First-principles data

Li5Sc2Nb2C3 (space group P-3m1) / DFT-r2SCAN / magnetic moment 0.06 μB per atom
MgHfRh₂ (space group Fm-3m, #225) / DFT-PBE / magnetic moment 0.00 μB per atom
CuCoF6 (space group Imma) / r2SCAN+U / magnetic moment 0.00 μB per atom
RbAg₃Cd(CN)₆ (space group P312, #149) / DFT-r2SCAN / magnetic moment 0.00 μB per atom
NaSn₂As₂ (space group R-3m, #166) / r2SCAN+rVV10 / magnetic moment 0.00 μB per atom
TiMoF6 (space group P21/c) / r2SCAN+U (remark: the magnetic order is undecided) / magnetic moment 0.50 μB per atom
HfSn (space group P2₁3, #198) / DFT-r2SCAN / magnetic moment 0.00 μB per atom
NaCrTi₂O₆ (space group C2/m, #12) / r2SCAN+rVV10 (remark: the magnetic order is undecided) / magnetic moment 0.30 μB per atom
Ag₂GeS₃ (space group Cmc2₁, #36) / DFT-r2SCAN / magnetic moment 0.00 μB per atom
La₂MnInO₆ (space group P2₁/c, #14) / r2SCAN+U+rVV10 (remark: the magnetic order is undecided) / magnetic moment 0.40 μB per atom
Ca₂PbO₃ (space group P2₁/m, #11) / r2SCAN+rVV10 / magnetic moment 0.00 μB per atom
UO3 (space group Fm-3m) / DFT-r2SCAN / magnetic moment 0.00 μB per atom
Cs₂AuO₂Br (space group Cmcm, #63) / r2SCAN+rVV10 / magnetic moment 0.00 μB per atom
Ba₂Rh₂IrB₂ (space group Cmcm, #63) / DFT-r2SCAN / magnetic moment 0.00 μB per atom
K₂Ca₃O₄ (space group R-3m, #166) / r2SCAN+rVV10 / magnetic moment 0.00 μB per atom
Cs₃VS₄ (space group Cmc2₁, #36) / DFT-PBE / magnetic moment 0.00 μB per atom
MgAuAl (space group P-62m, #189) / DFT-r2SCAN / magnetic moment 0.00 μB per atom
GdPd8Bi (space group P4/m) / DFT-r2SCAN (remark: the magnetic order is undecided) / magnetic moment 0.71 μB per atom
RbCuCl₃ (space group Pbcn, #60) / r2SCAN+rVV10 / magnetic moment 0.00 μB per atom
AgCrS₂ (space group Fd-3m, #227) / DFT-r2SCAN / magnetic moment 0.75 μB per atom
CsNaHfF₆ (space group P4/nmm, #129) / DFT-r2SCAN / magnetic moment 0.00 μB per atom
Li₂PbBr₄ (space group P4/mmm, #123) / r2SCAN+rVV10 / magnetic moment 0.00 μB per atom
Ca₂EuNbO₆ (space group R3, #146) / DFT-r2SCAN / magnetic moment 0.60 μB per atom
Hg3FeF6 (space group R32) / r2SCAN+U / magnetic moment 0.00 μB per atom
Sr₂CrNbO₆ (space group Fm-3m, #225) / DFT-PBE / magnetic moment 0.00 μB per atom
Na₄AsI (space group P4/mmm, #123) / r2SCAN+rVV10 / magnetic moment 0.00 μB per atom
MgBeH₄ (space group I4₁/amd, #141) / DFT-r2SCAN / magnetic moment 0.00 μB per atom
Lu₂O₂(SeO₃) (space group Cc, #9) / r2SCAN+rVV10 / magnetic moment 0.00 μB per atom
BaPS3 (space group P21/c) / DFT-PBE / magnetic moment 0.00 μB per atom
CdI2-type VI₂ / r2SCAN+U+rVV10 / magnetic moment 0.00 μB per atom
Na₃ThCl₇ (space group P6₃mc, #186) / r2SCAN+rVV10 / magnetic moment 0.00 μB per atom
Cs₂NiCoO₄ (space group C2, #5) / r2SCAN+U / magnetic moment 0.00 μB per atom